{"compound": "TcO(SO4)", "space_group": "Cmc2_1", "method": "r²SCAN", "largest site-resolved magnetic moment [Bohr magnetons]": 1.14, "net magnetization [T]": 0.00, "energy of the lowest non-ferromagnetic order relative to the ferromagnetic state [meV per magnetic atom]": -316}
{"compound": "Rb2AgInCl6 double perovskite", "method": "HSE06", "calculated band gap [eV]": 2.33}
{"compound": "Rb2Ge4O9", "space_group": "C2/m", "method": "r²SCAN", "density [g/cc]": 4.59, "cohesive energy [eV/atom]": 4.62}
{"compound": "Ca3UN4", "space_group": "I4/mmm", "method": "r²SCAN", "B0 [GPa]": 125}
{"compound": "Na3VCl6", "space_group": "P-31c", "method": "GGA-PBE", "mean atomic volume [A^3/atom]": 25.5}
{"compound": "Li5Fe3Si2O10", "space_group": "C2", "method": "r2SCAN+U", "mean atomic volume [A^3/atom]": 8.5}
{"compound": "CsAu3O4", "space_group": "Cmmm", "system": "without spin polarization", "method": "r²SCAN", "E_form [eV/atom]": -0.43}
{"compound": "LiBaBr3", "space_group": "P6_3/m", "method": "HSEsol", "mean atomic volume [A^3/atom]": 26.8}
{"compound": "Cs3AsCl6", "space_group": "Fm-3m", "method": "HSE06", "calculated band gap [eV]": 4.27}
{"compound": "Tl3TaTe4", "space_group": "I-43m", "method": "HSE06 with spin-orbit coupling", "difference between the direct and fundamental band gaps (HSE06+SOC) [eV]": 0.17, "Eg(HSE06) − Eg(HSE06+SOC) [eV]": 0.32}
{"compound": "RbNaBe2F6", "space_group": "Immm", "method": "r²SCAN", "B0 [GPa]": 28}
{"compound": "UB3C3", "space_group": "Pm-3n", "method": "r²SCAN", "E_form [eV/atom]": 0.05}
{"compound": "HfTi2O6", "space_group": "C2/m", "method": "r2SCANh", "calculated band gap [eV]": 4.40}
{"compound": "rutile FeF2", "space_group": "P42/mnm", "method": "GGA-PBE", "density [g/cc]": 4.16, "energy relative to the most stable decomposition products [meV atom⁻¹]": 47, "cohesive energy [eV/atom]": 4.32, "lab value": "density 4.28 g/cm³ (rutile), cohesive energy 4.29 eV per atom (heats of formation)"}
{"compound": "GaGe2IBr6", "space_group": "P-1", "method": "r2SCAN+D4", "lattice energy (E_latt) [kJ/mol]": 214.4}
{"compound": "double perovskite LiBa2IO6", "method": "GGA-PBE", "net spin moment [μ_B/atom]": 0.00}